First-principles data

formula  space group  case  method  remark  result
VScB4  No. 191  (11-24) slab  r2SCAN meta-GGA  -  workfunction 4.05 eV
wurtzite-stannite MgCu2SiSe4  -  ion: Cu, by: vacancy, directions: 1  r²SCAN (on a learned potential's structures, which DFT didn't relax again where its forces were small, with any size correction from that potential's own relaxations)  -  migration energy for vacancy-mediated Cu diffusion along the most favorable pathway 0.84 eV
CaTi2SnO6  Pmn21  (110) surface  r2SCAN meta-GGA  perhaps lowered by a distortion  γ_surf 0.80 J/m^2
K3BrCl2  No. 71  -  the Bethe-Salpeter equation for an X-ray absorption spectrum (on r²SCAN's bands)  -  Cl K-edge XANES first-peak cross section (BSE) 0.31 Mb
BiPd  No. 194  (11-20) slab  r2SCAN meta-GGA  -  γ_surf 0.75 J/m^2
BeCu2GeSe4  No. 121  -  r2SCAN meta-GGA  -  calculated Kane energy E_P of the lowest direct interband transition 1.87 eV
Al6CuRu5  No. 71  -  r2SCAN meta-GGA  -  magnetic moment per atom 0.00 Bohr magnetons per atom
Sc4Te4Se  No. 12  -  r²SCAN+rVV10  -  density 5.46 g/cm3; energy above the lowest-energy combination of other phases 33 meV per atom; cohesive energy of the solid 4.81 eV per atom; electronic DOS g(E_F) 0.44 per eV per atom
Ni2Lu4C5  No. 25  -  r2SCAN meta-GGA  -  density 10.06 g/cm3; energy above the lowest-energy combination of other phases -21 meV per atom; cohesive energy of the solid 6.36 eV per atom; electronic DOS g(E_F) 0.20 per eV per atom
Zn3Rh4Ge  No. 123  -  r²SCAN, harmonic  -  upper limit of the r2SCAN phonon spectrum 263 cm⁻¹; r2SCAN minimum phonon frequency ω_min over cell-doubling modes (< 0 if imaginary) 77 cm⁻¹; r2SCAN ratio of the top to the bottom of the first phonon gap (1 if gapless) 1; RMS displacement of Zn along one axis at 0 K (r2SCAN) 0.0392 Å; average vibrational frequency of Zn (r2SCAN) 187 cm⁻¹; ⟨F⟩_Zn (r²SCAN) 144 N/m
La2ZnO4  Pnma  -  r²SCANh  -  static dielectric constant 14.2
CuRbBr2  No. 63  -  r²SCAN+rVV10  -  modulus of rigidity (G) 9 GPa; Young modulus 25 GPa